DFT results

* Ru2CuAl3 (space group Cmmm): BEEF-vdW N(E) within ~0.2 eV of EF 0.332 states/eV per atom
* Ba2Ti2PN3 (space group Imma): MACE-MPA-0 (machine-learned potential) B0 71 GPa
* RuIr2Co2 (space group P-3m1): SevenNet-l3i5 (machine-learned potential) frequency of the lowest Γ-point optical mode (negative values denote imaginary frequencies) 52.42 cm⁻¹
* SnGe11 (space group P-4m2), neutral Ge vacancy (site 1 of 6), 24-atom cell, Ge-rich: LAK (remark: doubtful: it includes the strain energy of another functional's geometry) defect formation enthalpy ΔHf 2.73 eV
* (11-20)-oriented BaFeTeO6 surface (space group P312), 5.1 Å film: r2SCAN E_surf 0.71 J m-2
* barium cobaltite (BaCoO3) (space group Cmcm), (010) facet, 9.6 Å film: PBEsol (remark: doubtful: the cells may be in different spin or electronic states, so their differences needn't come from the stated change) magnetic moment 0.20 μB per atom
* (100)-oriented perovskite YGaO3 surface (space group Pnma), 5.5 Å film: r2SCAN ionization potential (IP) 5.99 eV
* ZrTi3Pt4Si4 (space group Pm), Mg substituting for Ti (site 1 of 3), 1 in 6: HSE06 (remark: doubtful: it includes the strain energy of another functional's geometry) energy of substitution 1.55 eV
* CsRbHgTe (space group F-43m), neutral Rb_Cs defect, 32-atom cell, from the pure elements: HSE06 defect formation enthalpy ΔHf 0.03 eV
* NbMo5 (space group C2/m), neutral Mo-on-Nb antisite, 36-atom cell: PBEsol N(E) within ~0.4 eV of EF 0.585 states/eV per atom
* SrZn2GaPb (space group Fmm2): PET-OMAD-S (machine-learned potential) volume 22.6 Å3/atom
* (010)-oriented Ca3Pd2Sn3 surface (space group C2/m), 4.6 Å film: AM05 (remark: doubtful: it includes the strain energy of another functional's geometry) E_surf 1.08 J m-2
* CuNiZn2Si (space group P2/m): MACE-MPA-0 (machine-learned potential) B0 120 GPa
* GaAl3As4 (space group R3m), Sn substituting for Al (site 4 of 6), 1 in 18: r2SCAN (remark: doubtful) net spin magnetization integrated over the cell 0.403 μB, maximum local spin moment 0.066 μB
* LaC8 (space group P6/mmm): r2SCAN+SOC volume 11.3 Å3/atom
* Sn2HgS3 (space group I4/mmm): MVS N(E) within ~0.2 eV of EF 0.236 states/eV per atom